Calculated properties

crystal  space group  theory  result
Mg2ScTaO6  R3  HSE06  theoretical widest gap near the Fermi level 6.147 eV; theoretical gap between filled and empty levels 6.147 eV
Ba₆Au₃SbAs₂  Immm  r2SCAN+D4  volume 32.4 Å³ per atom